{"compound": "ordered In₀.₅Ga₀.₅N", "space_group": "Cm", "system": "(010) surface, 6.7-Å-thick slab", "method": "GGA-PBEsol", "mean distance to the nearest neighbour [Å]": 1.945, "distance between the film's outermost nuclei [Å]": 5.401, "shortest distance between two atoms [Å]": 1.847}
{"compound": "GaAlO₃", "space_group": "R3c", "system": "(112̄0) surface, 7.3-Å-thick slab", "method": "LDA", "mean distance to the nearest neighbour [Å]": 1.834, "distance between the film's outermost nuclei [Å]": 6.764, "shortest distance between two atoms [Å]": 1.744}
{"compound": "VO2", "space_group": "Pnma", "system": "(010) surface, 7.7 Å film", "method": "GGA-PBE", "mean distance to the nearest neighbour [Å]": 1.766, "distance between the film's outermost nuclei [Å]": 6.020, "shortest distance between two atoms [Å]": 1.728}
{"compound": "CuPt-ordered Ga₀.₅Al₀.₅As", "space_group": "R3m", "system": "(112̄0) surface, 16.1-Å-thick slab", "method": "GGA-PBEsol", "mean distance to the nearest neighbour [Å]": 2.451, "distance between the film's outermost nuclei [Å]": 14.57, "shortest distance between two atoms [Å]": 2.428}
{"compound": "FeAlF5", "space_group": "Immm", "system": "(100) surface, 5.4 Å film", "method": "GGA-PBEsol", "mean distance to the nearest neighbour [Å]": 1.810, "distance between the film's outermost nuclei [Å]": 4.227, "shortest distance between two atoms [Å]": 1.730}
{"compound": "Cu (copper)", "system": "(110) surface, 3.8-Å-thick slab", "method": "GGA-PBEsol", "mean distance to the nearest neighbour [Å]": 2.435, "distance between the film's outermost nuclei [Å]": 2.403, "shortest distance between two atoms [Å]": 2.403}
{"compound": "L11 NiCu", "space_group": "R3̄m", "system": "(101̄0) surface, 4.3-Å-thick slab", "method": "GGA-PBEsol", "mean distance to the nearest neighbour [Å]": 2.369, "distance between the film's outermost nuclei [Å]": 3.363, "shortest distance between two atoms [Å]": 2.336}
{"compound": "RuRhAgAl", "space_group": "F4̄3m", "system": "(110) surface, 4.4-Å-thick slab", "method": "GGA-PBE", "mean distance to the nearest neighbour [Å]": 2.594, "distance between the film's outermost nuclei [Å]": 3.293, "shortest distance between two atoms [Å]": 2.523}
{"compound": "Al₂NP", "space_group": "P3m1", "system": "(112̄0) surface, 10.5-Å-thick slab", "method": "GGA-PBE", "mean distance to the nearest neighbour [Å]": 1.989, "distance between the film's outermost nuclei [Å]": 9.914, "shortest distance between two atoms [Å]": 1.816}
{"compound": "Ru₂N", "space_group": "R3̄m", "system": "(112̄0) surface, 6.8-Å-thick slab", "method": "GGA-PBEsol", "mean distance to the nearest neighbour [Å]": 2.021, "distance between the film's outermost nuclei [Å]": 5.459, "shortest distance between two atoms [Å]": 1.941}
{"compound": "KZn₂Ga₂", "space_group": "P4/nmm", "system": "(100) surface, 4.4-Å-thick slab", "method": "GGA-PBE", "mean distance to the nearest neighbour [Å]": 2.716, "distance between the film's outermost nuclei [Å]": 3.315, "shortest distance between two atoms [Å]": 2.503}
{"compound": "monoclinic gallium oxide", "system": "(100) surface, 11.9-Å-thick slab", "method": "GGA-PBEsol", "mean distance to the nearest neighbour [Å]": 1.865, "distance between the film's outermost nuclei [Å]": 10.04, "shortest distance between two atoms [Å]": 1.829}
{"compound": "scheelite-type NaO4I", "space_group": "I41/a", "system": "(001) surface, 11.4 Å film", "method": "r²SCAN", "mean distance to the nearest neighbour [Å]": 1.891, "distance between the film's outermost nuclei [Å]": 10.89, "shortest distance between two atoms [Å]": 1.769}
{"compound": "AuGaTe₂", "space_group": "R3m", "system": "(112̄0) surface, 4.5-Å-thick slab", "method": "GGA-PBE", "mean distance to the nearest neighbour [Å]": 2.624, "distance between the film's outermost nuclei [Å]": 3.437, "shortest distance between two atoms [Å]": 2.614}
{"compound": "CoCu", "space_group": "R-3m", "system": "(11-20) surface, 4.9 Å film", "method": "GGA-PBEsol", "mean distance to the nearest neighbour [Å]": 2.362, "distance between the film's outermost nuclei [Å]": 3.655, "shortest distance between two atoms [Å]": 2.310}
{"compound": "breithauptite (nickel antimonide)", "system": "(101̄0) surface, 10.3-Å-thick slab", "method": "GGA-PBE", "mean distance to the nearest neighbour [Å]": 2.555, "distance between the film's outermost nuclei [Å]": 8.885, "shortest distance between two atoms [Å]": 2.506}
{"compound": "rhombohedral Bi", "space_group": "R-3m", "system": "(0001) surface, 3.9 Å film", "method": "GGA-PBEsol", "mean distance to the nearest neighbour [Å]": 3.073, "distance between the film's outermost nuclei [Å]": 1.619, "shortest distance between two atoms [Å]": 3.073}
{"compound": "SnGe₂O₆", "space_group": "C2/c", "system": "(001) surface, 5.3-Å-thick slab", "method": "r²SCAN", "mean distance to the nearest neighbour [Å]": 1.780, "distance between the film's outermost nuclei [Å]": 4.339, "shortest distance between two atoms [Å]": 1.681}
{"compound": "CuCrSe₂ (copper chromium diselenide)", "space_group": "R3m", "system": "(112̄0) surface, 7.3-Å-thick slab", "method": "LDA", "mean distance to the nearest neighbour [Å]": 2.339, "distance between the film's outermost nuclei [Å]": 5.885, "shortest distance between two atoms [Å]": 2.281}
{"compound": "IrCoGe2", "space_group": "P21", "system": "(100) surface, 9.5 Å film", "method": "GGA-PBEsol", "mean distance to the nearest neighbour [Å]": 2.382, "distance between the film's outermost nuclei [Å]": 8.988, "shortest distance between two atoms [Å]": 2.310}
{"compound": "SbBN₂", "space_group": "R3m", "system": "(112̄0) surface, 7.2-Å-thick slab", "method": "GGA-PBEsol", "remark": "doubtful: the cells may differ in a second way, such as a distortion that only some of them made, so their differences needn't come from the stated change", "mean distance to the nearest neighbour [Å]": 1.680, "distance between the film's outermost nuclei [Å]": 7.412, "shortest distance between two atoms [Å]": 1.456}
{"compound": "Ta₂V₃CN₄", "space_group": "I4/mmm", "system": "(110) surface, 4.2-Å-thick slab", "method": "GGA-PBEsol", "mean distance to the nearest neighbour [Å]": 2.045, "distance between the film's outermost nuclei [Å]": 2.357, "shortest distance between two atoms [Å]": 1.993}
{"compound": "ilmenite-type MgSnO3", "space_group": "R-3", "system": "(11-20) surface, 10.7 Å film", "method": "GGA-PBE", "mean distance to the nearest neighbour [Å]": 2.032, "distance between the film's outermost nuclei [Å]": 10.10, "shortest distance between two atoms [Å]": 1.924}
{"compound": "M-yttrium tantalate", "space_group": "C2/c", "system": "(010) surface, 11.1-Å-thick slab", "method": "GGA-PBE", "mean distance to the nearest neighbour [Å]": 1.949, "distance between the film's outermost nuclei [Å]": 10.30, "shortest distance between two atoms [Å]": 1.863}